Within PBE0-D3(BJ)//ωB97X-D3(BJ), the product-side complex on the gas-phase ligand-exchange pathway from AlF$_3$ + Al(CH$_3$)$_3$ to Al(CH$_3$)F$_2$ + Al(CH$_3$)$_2$F (spin-zero state) (remark: not checked against measurements) is found to have an enthalpy at 298 K relative to the separated reactants of -225.0 kJ/mol.
Within LAK on r2SCAN geometries, an O atom (bonded to 1 Ga and 2 Zn at 1.81 to 1.94 Å) in InGaZnO$_4$ in a low-density amorphous state at 5.53 g/cm³ (non-defective cell, melt-quench realization 4) (remark: such values missed their lab check; a learned potential made the glass; the sign means little, as η is near 1) is found to have a quadrupole coupling C_Q of ¹⁷O of -3.57 MHz.
The phosphorus–vacancy complex (P$_{\mathrm{Si}}$–Va$_{\mathrm{O}}$) in low quartz (SiO$_2$) (spin state with total moment 0 μB for defect charge +1 and 1 μB for defect charge 0, metastable form of the defect at charge 0) was studied in HISS (remark: the carrier changes its orbital on the way; such barriers missed their lab check, and real ones can be far lower), where its Marcus capture barrier (electron capture at charge +1) equals 0.00 eV and its Marcus capture barrier (hole capture at charge 0) equals 1.73 eV.
antimony-doped silicon (Fd-3m) with a substitutional dopant concentration of 3.9×10²⁰ cm⁻³ (0.781 at.%) (non-SOC calculation, ordered array of neutral impurities, host at its undoped r2SCAN lattice constants) was studied in HSE06 on r2SCAN geometries (remark: this method missed its lab check), where its computed change in the band gap (undoped host with as many electrons in jellium) equals -0.014 eV, its optical effective mass (undoped host with as many electrons in jellium) equals 0.332 m_e and its unscreened plasma energy (undoped host with as many electrons in jellium) equals 1.27 eV.
the reaction SiCH3* → CH3* + Si* on Si-terminated tetragonal MoSi2(112) was studied in optB88-vdW//rev-vdW-DF2 (remark: not checked against measurements; the surface itself rearranges), where its reaction energy (each species adsorbed separately) equals -0.42 eV.
the appearance of Br⁺ from gaseous SiBr$_4$ under electron impact (co-products: SiBr$_3$ + 2 e⁻) was studied in ωB97M-V//ωB97X-D3(BJ) (remark: not checked against measurements), where its thermochemical threshold energy at 0 K equals 15.46 eV.
The reaction In* + 3 CH3COOH(g) → In vacancy holding 3 H + In(CH3COO)3(g) at a top In atom (originally bonded to 5 O) on adsorbate-free In$_2$O$_3$(111) (bixbyite) (periodic surface cell, 1.78 nm² in area) was studied in RPBE//r2SCAN+rVV10 (remark: r2SCAN+rVV10 missed its lab check on which materials etch), where its overall reaction energy per atom removed equals -0.74 eV.
Within LAK on r2SCAN geometries, an O vacancy (charge +1; the missing O was bonded to 3 Ga; nearest metals Ga at 1.5 Å, Ga at 2.4 Å, Ga at 2.7 Å, Ga at 2.8 Å and Ga at 3.1 Å) in amorphous oxide of In and Ga in the atomic ratio 1:5 (remark: not checked against measurements; a learned potential made the glass; it may ionize in a larger cell; this form is never the stable one in HSE06) is found to have a standard deviation of the whole ESR pattern from In, Ga and H hyperfine splittings of 150.5 mT, a standard deviation of the whole ESR pattern from In, Ga and H hyperfine splittings (without the nucleus that adds most) of 35.4 mT and a participation ratio of the spin (as a share of a cell of about 180 atoms) of 0.029.
W(CH$_3$)$_5$ on tetragonal WSi$_2$(112) with Si termination was studied in rev-vdW-DF2, where its net Bader charge on the adsorbate equals -1.05 e, its work function change on adsorption (one adsorbate per 1.24 nm²) equals -0.29 eV and its highest harmonic wavenumber of the adsorbate equals 3026 cm-1.
the reaction Ru(PhEt)(chd)* → Ru(PhEt)* + chd* on Ru(0001) precovered with 10.1 H per nm² (1.59 nm² cell, PhEt: ethylbenzene, chd: 1,3-cyclohexadiene) was studied in optB88-vdW//rev-vdW-DF2 (remark: the same calculation in rev-vdW-DF2 missed its lab check on clean surfaces' barriers; the search may have missed a lower arrangement of the layer; the clean surface's value is doubtful; only an estimate, as no saddle converged; it binds differently on the clean surface), where its energy of the transition state less that on the clean surface, both relative to the gas equals 2.24 eV.
Within HSE06 hybrid DFT, the vacancy–vacancy complex (Va$_{\mathrm{Al}}$–Va$_{\mathrm{N}}$) in wurtzite AlN (charge +1, spin 1/2, about C1 symmetry, nucleus: Al with 4 N at 1.86 to 1.89 Å, 1.86 Å from the atom with the most spin) (remark: the isotropic part lacks core polarization) is found to have a principal ²⁷Al hyperfine value (smallest in size) of -26.2 MHz, a principal ²⁷Al hyperfine value (middle in size) of -30.2 MHz and a principal ²⁷Al hyperfine value (largest in size) of -30.8 MHz.
an adlayer of CO on Mo(111) (1.2 nm² cell) was studied in optB88-vdW//rev-vdW-DF2, where its mean adsorption energy per adsorbate (negative if bound) (0.8 per nm²) equals -1.92 eV, its mean adsorption energy per adsorbate (negative if bound) (3.3 per nm²) equals -2.08 eV, its mean adsorption energy per adsorbate (negative if bound) (5.8 per nm²) equals -2.10 eV, its mean adsorption energy per adsorbate (negative if bound) (7.5 per nm²) equals -2.01 eV, its mean adsorption energy per adsorbate (negative if bound) (9.2 per nm²) equals -1.91 eV and its mean adsorption energy per adsorbate (negative if bound) (11.6 per nm²) equals -1.71 eV.
Within PBE0-D3(BJ)//ωB97X-D3(BJ), the gas-phase reaction SiCl(CH3)3 + Si(CH3)(OSiH3)3 → Si(CH3)4 + SiCl(OSiH3)3 (second reactant: a molecular model of a methyl; surface modeled: a low-k organosilicate) (remark: not checked against measurements) is found to have a reaction enthalpy at 298 K of 23.1 kJ/mol.
The silicon–vacancy complex (Si$_{\mathrm{Hf}}$–Va$_{\mathrm{O}}$) in baddeleyite-type HfO$_2$ (ground-state configuration in each charge state) was studied in r2SCAN meta-GGA (remark: not checked against measurements), where its relaxation volume (charge +2, Fermi level at the valence band top) equals -2.1 Å³, its relaxation volume (charge +2, Fermi level at the conduction band bottom) equals -0.3 Å³, its slope of the formation energy with tensile biaxial strain in the (001) plane (charge +2, Fermi level at the valence band top) equals 176 meV/% and its slope of the formation energy with tensile strain under uniaxial stress along [100] (charge +2, Fermi level at the valence band top) equals 76 meV/%.
Within optB88-vdW//rev-vdW-DF2, bond scission in Ta(NH$_2$)Cl$_4$* to give TaCl$_4$* and NH$_2$* on the N-terminated ε-TaN(10-11) slab (remark: this method puts whole depositions too far uphill; a bond is so stretched that an adsorbate may be little more than its pieces) is found to have a reaction energy (each species adsorbed separately) of -1.10 eV.
the reaction Ni(CH3N(CH3)CHCH(CH3)O)(dmap)* → Ni(dmap)* + CH3N(CH3)CHCH(CH3)O* on Si-terminated NiSi2(111) (dmap: 1-dimethylamino-2-propoxide) was studied in rev-vdW-DF2 (remark: this method puts whole depositions too far uphill), where its reaction energy (each species adsorbed separately) equals -1.33 eV.
Within r2SCAN+rVV10, BCl$_3$/bixbyite-Y$_2$O$_3$(111) (clean surface) (coverage 0.52 × 10¹⁴ cm⁻², molecular state) (remark: at best metastable, as a reacted form is lower in r2SCAN+rVV10) is found to have a deformation energy of the surface of 0.81 eV, a deformation energy of the adsorbate of 2.68 eV, an interaction energy of the deformed adsorbate and surface of -6.95 eV, a nonlocal dispersion term of the adsorption energy of -0.33 eV, a zero-point energy change on adsorption of 0.02 eV and a highest harmonic wavenumber of the adsorbate of 1151 cm-1.
Within B2GP-PLYP-D3(BJ)//ωB97X-D3(BJ), the gas-phase dissociative electron attachment e⁻ + Ru(EtCp)Et(CO) → RuEt(CO) + EtCp⁻ (remark: not checked against measurements) is found to have a thermochemical threshold energy at 0 K of 2.73 eV.
the gas-phase dissociative electron attachment e⁻ + GaMe2(OtBu) → GaMe2⁻ + OtBu was studied in B2GP-PLYP-D3(BJ)//ωB97X-D3(BJ) (remark: not checked against measurements), where its thermochemical threshold energy at 0 K equals 3.30 eV.
Within r2SCAN+rVV10, tetragonal (P42/nmc) HfO$_2$ co-doped with 6.25 at.% Al and 6.25 at.% V (cation basis) (no applied stress, one SQS realization with cell contents Hf$_{28}$Al$_2$V$_2$O$_{64}$) (remark: the tetragonal cell is distorted, and is tetragonal only on average) is found to have an effective coordination number of Al of 4.9, a mean bond length of Al of 1.869 Å, an effective coordination number of Hf of 6.6, a mean bond length of Hf of 2.128 Å, an effective coordination number of V of 4.0 and a mean bond length of V of 1.734 Å.
Within HISS, one added water molecule (whole or as two hydroxyls) in amorphous In-Zn oxide (In:Zn = 1:5) (Fermi level at the conduction band minimum, against water vapour) (remark: a learned potential made the glass; not checked against measurements, and a related check on crystals missed; without dispersion) is found to have a standard deviation over sites beside voids of the formation energy (charge 0, as two hydroxyls) of 0.66 eV and a standard deviation over sites beside voids of the formation energy (charge 0, as a whole molecule) of 0.70 eV.
Within harmonic transition-state theory on r2SCAN+rVV10//rev-vdW-DF2, the reaction Al(CH2CHCH2)(CH3)2* → Al(CH3)2* + CH2CHCH2* on Al/Co-terminated CoAl(110) (remark: the same calculation in rev-vdW-DF2 missed its lab check on barriers; only an estimate, as no saddle converged; the slab's lower magnetic state isn't used) is found to have a log10 of the backward rate constant in s⁻¹ (300 °C, per site at unit coverages) of 11.6 and a log10 of the reaction probability per collision from the gas (300 °C) of 0.0.
Within optB88-vdW//r2SCAN+rVV10, the reaction Si2Cl6 → Si(SiCl3)Cl2* + Cl* on clean TiN(100) (1.16 nm² of surface per supercell) (remark: not checked against measurements; the product is barely a minimum) is found to have a reaction energy (from the separated reactants to the adsorbed products) of -2.84 eV.
Within harmonic transition-state theory on r2SCAN+rVV10//rev-vdW-DF2, the elementary step SiCl$_3$N(CH$_3$)$_2$* → SiCl$_2$N(CH$_3$)$_2$* + Cl* over the silicon-terminated (021) facet of C49-phase TiSi$_2$ (axis convention a < c < b) (remark: the same calculation in rev-vdW-DF2 missed its lab check on barriers) is found to have a log10 of the forward rate constant in s⁻¹ (200 °C) of 2.6, a log10 of the forward rate constant in s⁻¹ (300 °C) of 4.2, a log10 of the forward rate constant in s⁻¹ (400 °C) of 5.3, a log10 of the backward rate constant in s⁻¹ (300 °C, per site at unit coverages) of -3.7 and a log10 of the reaction probability per collision from the gas (300 °C) of -7.8.
a vacuum-separated Hf$_{0.5}$Zr$_{0.5}$O$_2$ (011) slab containing 8 cation planes and constructed from the non-centrosymmetric orthorhombic structure (space group Pca2_1) (polar axis: c, ordering: alternate Hf and Zr planes, adsorbate loading per face: 1 NH$_3$ per 37 Å²) was studied in r2SCAN on r2SCAN+rVV10 geometries (remark: not checked against measurements), where its energy of the crystal that it was cut from relative to the bulk monoclinic (P21/c) phase equals 54.6 meV per cation.
The reaction BuSH → SBu* + H* (by S-H scission; BuSH = butanethiol) on bare Co(0001) (0.84 nm² cell, gas at 10 Pa) was studied in transition-state theory on r2SCAN+rVV10 (remark: this method missed its lab check on sticking probabilities), where its log10 of the net rate per site in s⁻¹, ignoring competing reactions (150 °C) equals 4.4, its log10 of the net rate per site in s⁻¹, ignoring competing reactions (250 °C) equals 4.4, its log10 of the net rate per site in s⁻¹, ignoring competing reactions (350 °C) equals 4.3 and its log10 of the net rate per site in s⁻¹, ignoring competing reactions (450 °C) equals 4.3.
the Ar–Ca pair (neutral atoms, isolated) (lowest unrestricted SCF solution located) was studied in scalar-relativistic r2SCAN, where its net number of unpaired spins (1.5 Å apart) equals 0.00, its net number of unpaired spins (1.6 Å apart) equals 0.00, its net number of unpaired spins (1.8 Å apart) equals 0.00, its net number of unpaired spins (2 Å apart) equals 0.00, its net number of unpaired spins (2.2 Å apart) equals 0.00 and its net number of unpaired spins (2.4 Å apart) equals 0.00.
Within DFT (PBEsol), the band of the N-H stretch of hydrogen-bonded NH bonded to two Si (one mode per cell) at the reacting site after the step N-H* + SiMe3Cl → N-SiMe3* + HCl on (0001) surface of β-Si$_3$N$_4$ bearing 6.0 NH$_2$ and 6.0 NH per square nanometer (computational cell 1.5 nm² in area) (remark: such values missed their lab check in r2SCAN+rVV10; the product may have lower forms) is found to have a harmonic wavenumber of 3058 cm-1.
Within RPBE at r2SCAN's lattice, the antimony–chlorine complex (Sb$_{\mathrm{Si}}$–Cl$_{\mathrm{i}}$) in diamond cubic Si (Fd-3m) (C1-symmetric defect with net charge 0) (remark: may depend on the cell's size and k-points) is found to have a bond length Cl-Si (at the defect) of 2.110 Å.
Within harmonic transition-state theory on r2SCAN+rVV10//rev-vdW-DF2, Al(CH$_3$)$_3$Cl* → Al(CH$_3$)$_2$Cl* + CH$_3$* on Al/Ir-terminated IrAl(110) (remark: the same calculation in rev-vdW-DF2 missed its lab check on barriers) is found to have a log10 of the forward rate constant in s⁻¹ (200 °C) of 11.7, a log10 of the forward rate constant in s⁻¹ (300 °C) of 11.8, a log10 of the forward rate constant in s⁻¹ (400 °C) of 12.0 and a log10 of the backward rate constant in s⁻¹ (300 °C, per site at unit coverages) of 2.2.
Within r2SCAN meta-GGA, Si3Ge (P-4m2) with Al on 6.25% of the Ge sites (7.5×10²⁰ cm⁻³) (ordered alloy, periodic array of neutral dopants, at the undoped r2SCAN lattice, no spin-orbit coupling) (remark: not checked against measurements) is found to have a shift of the valence band edge on doping (aligned at the host's cores) of 0.098 eV, a spectral weight kept by the valence band edge of 97 %, a share of the valence band edge on Al of 2.3 %, a shift of the conduction band edge on doping (aligned at the host's cores) of 0.075 eV, a spectral weight kept by the conduction band edge of 96 % and a share of the conduction band edge on Al of 1.3 %.
the gas-phase dissociation InMe3(NCMe) → InMe3 + MeCN (NCMe: acetonitrile) was studied in r2SCAN-D4//ωB97X-D3(BJ) (remark: not checked against measurements), where its bond dissociation energy at 0 K equals 0.47 eV.